Calculated properties

## CsLiFe2S4 (space group Cm)
DFT-r2SCAN results
maximum atomic magnetic moment μ_max: 3.43 μ_B
volume magnetization μ_0M: 0.00 T
lowest energy among non-FM spin configurations, referenced to FM: -464 meV per magnetic atom

## LiFe2AsO6 (space group Pmn21)
r2SCAN+U results
maximum atomic magnetic moment μ_max: 3.94 μ_B

## Li13Co6RuO20 (space group Cm)
r2SCAN+U results
remark: the magnetic order is undecided
maximum atomic magnetic moment μ_max: 1.41 μ_B
volume magnetization μ_0M: 0.00 T
lowest energy among non-FM spin configurations, referenced to FM: -2 meV per magnetic atom

## NiCoF5 (space group C2)
r2SCAN+U results
maximum atomic magnetic moment μ_max: 3.05 μ_B
volume magnetization μ_0M: 0.00 T
lowest energy among non-FM spin configurations, referenced to FM: -63 meV per magnetic atom

## MnF4 (space group I4/mmm)
DFT-r2SCAN results
maximum atomic magnetic moment μ_max: 2.26 μ_B
volume magnetization μ_0M: 0.00 T
lowest energy among non-FM spin configurations, referenced to FM: -18.7 meV per magnetic atom

## VW4S8Cl2 (space group P3m1)
r2SCAN+rVV10 results
maximum atomic magnetic moment μ_max: 2.14 μ_B
lowest energy among non-FM spin configurations, referenced to FM: -419 meV per magnetic atom

## Cr(SeO4)F (space group P4/n)
r2SCAN+U results
maximum atomic magnetic moment μ_max: 2.41 μ_B
volume magnetization μ_0M: 0.00 T
lowest energy among non-FM spin configurations, referenced to FM: -16 meV per magnetic atom

## EuPdBi (space group Pnma)
DFT-r2SCAN results
maximum atomic magnetic moment μ_max: 6.81 μ_B
volume magnetization μ_0M: 0.00 T
magnitude of the spin polarization at the Fermi level: 0.0 %
lowest energy among non-FM spin configurations, referenced to FM: -15 meV per magnetic atom